Simulation summary

α-AlF3(01-12) at its fivefold site, ligand transfer F* + TiCl4 → Cl* + TiFCl3, which hands Cl to a top Al atom (originally bonded to 5 F; already with 1 Cl in place of as many F), 1.92 nm² cell; RPBE//r²SCAN+rVV10 (remark: r2SCAN+rVV10 missed its lab check on barriers; no saddle was found; other bonds change too; the barrier may be largely the molecule's release from another site; the ligand ends on another atom); activation barrier (from the adsorbed state): 0.10 eV
clean InP(110) slab, reaction In(CH3)3(g) → In(CH3)2* + CH3* (dissociative adsorption; In(CH3)2 goes to the P atom and CH3 to the In atom) at two top atoms that face each other across a trough (bare In and bare P), 1.47 nm² surface cell; r²SCAN+rVV10 (remark: this method missed its lab check on barriers; a barrierless path may exist; a higher saddle may lie on the way; a lower path may exist; the saddle covers only a later part of the step; the saddle may be that of another motion); activation barrier (from the start of the path): 0.16 eV; transition-state energy (relative to the separated reactants): -1.34 eV
hydroxylated β-Ga2O3(010), with 5.8 terminal OH and 5.8 bridging OH per nm², reaction O-H* + SiCl4 → O-SiCl3* + HCl (first ligand exchange), 1.37 nm² surface cell; rev-vdW-DF2//r²SCAN+rVV10 (remark: r2SCAN+rVV10 missed its lab check on barriers; a higher saddle may lie on the way; other bonds change too); activation barrier (from the adsorbed state): 0.68 eV; overall barrier (largest rise from any state to a later one, desorption included): 0.68 eV
bare GaAs(110), reaction MeOH → OMe* + H* (dissociative adsorption), 1.35 nm² cell; r²SCAN+rVV10 (remark: this method missed its lab check on barriers); activation barrier (from the adsorbed state): 1.50 eV; transition-state energy (relative to the separated reactants): 0.49 eV; reverse barrier: 0.56 eV
Si(111)-H surface, reaction GeH3(g) + H* → GeH4(g) (abstraction by a radical) at a surface Si atom, surface cell area 1.15 nm²; RPBE//r²SCAN+rVV10 (remark: r2SCAN+rVV10 missed its lab check on barriers; a barrierless path may exist); activation barrier (from the adsorbed state): -0.09 eV; transition-state energy (relative to the separated reactants): 0.07 eV; reverse barrier (largest rise from a minimum to a saddle): 0.24 eV; overall barrier (largest rise from any state to a later one, desorption included): 0.16 eV
AlN (0001) face covered with adsorbed hydrogen, reaction Ga(C2H5)3(g) + H* → Ga(C2H5)2* + C2H6(g) (exchange with a surface group; the molecule's C atom bonds to the surface group's H atom, and the rest of the molecule stays on the surface) at a surface Al atom, 3/4 ML H, 1.00 nm² supercell; r²SCAN+rVV10 (remark: not checked against measurements; a higher saddle may lie on the way; a lower path may exist; the saddle covers only a later part of the step); activation barrier (from an intermediate): 2.14 eV; transition-state energy (relative to the separated reactants): -0.92 eV
H-covered Ge(110) with one adatom bound to each topmost Ge, etch step (*Ge)(*GeH)2Ge• + CH3F(g) → (*Ge)(*GeH)2GeF + CH3(g) (the dangling bond taking F from CH3F), 1.36 nm² supercell; HSE06-D3(BJ)//r²SCAN+rVV10 (remark: this method missed its lab check on barriers; semilocal DFT tends to lower or remove radicals' barriers); activation barrier (from the adsorbed state): 1.21 eV; transition-state energy (relative to the separated reactants): 1.04 eV; reverse barrier (from the adsorbed products): 1.09 eV; overall barrier (largest rise from any state to a later one, desorption included): 1.21 eV
H:3C-SiC(001) (2×1 reconstruction), reaction Al(CH3)3(g) + H* → Al(CH3)2* + CH4(g) (exchange with a surface group; the two bonds swap partners) at a surface Si atom, surface cell area 1.52 nm²; rev-vdW-DF2//r²SCAN+rVV10 (remark: not checked against measurements); activation barrier (from the adsorbed state): 1.28 eV; transition-state energy (relative to the separated reactants): 0.82 eV; reverse barrier (from the adsorbed products): 1.55 eV; overall barrier (largest rise from any state to a later one, desorption included): 1.28 eV
amorphous ZnSnO3, reaction Zn-O + H2O → Zn-OH + H-O of one molecule with one Zn-O bond, at one 2 Å bond picked for a low transition state, with the attacked Zn bonded to 4 O, and the leaving O to 2 Zn and 1 Sn at angles of 97° and 125° to the bond; PBE0-D3(BJ) on r²SCAN+rVV10 geometries (remark: barely checked against measurements; a learned potential made the glass; other bonds change too; probably about 0.2 eV too low, to judge by coupled cluster on molecules; the search is unsure in glasses with a metal; includes the molecule's move from another atom, where it may react more easily); activation barrier (from the molecule's lowest state beside the bond): 0.51 eV
amorphous HfO2 with 6.7 OH per nm², reaction O-H* + Ta(NtBu)(NEt2)3 → O-Ta(NtBu)(NEt2)2* + HNEt2 (first ligand exchange), 1.19 nm² cell; r²SCAN+rVV10 (remark: this method missed its lab check on barriers; a barrierless path may exist; crowded by its periodic images; one patch of a glass that a learned potential made); activation barrier (from the adsorbed state): 0.03 eV; transition-state energy (relative to the separated reactants): -1.70 eV
LiF(100) facet, ligand transfer F* + In(CH3)3 → CH3* + InF(CH3)2, which hands CH3 to a top Li atom (originally bonded to 5 F), surface unit cell of 1.18 nm²; RPBE//r²SCAN+rVV10 (remark: r2SCAN+rVV10 missed its lab check on barriers; no saddle was found; the ligand ends on another atom); activation barrier (from the adsorbed state): 2.04 eV
amorphous Hf2Si2O5N2, reaction Si-O + HBr → Si-Br + H-O of one molecule with one Si-O bond, at one 1.61 Å bond picked for a low transition state, with the attacked Si bonded to 3 O and 1 N, and the leaving O to 2 Si at an angle of 176° to the bond; r²SCAN on r²SCAN+rVV10 geometries (remark: barely checked against measurements; a learned potential made the glass; other bonds change too; probably about 0.2 eV too low, to judge by coupled cluster on molecules; the search is unsure in glasses with a metal; includes the molecule's move from another atom, where it may react more easily; the attacked bond doesn't fully break); activation barrier (from the molecule's lowest state beside the bond): 0.64 eV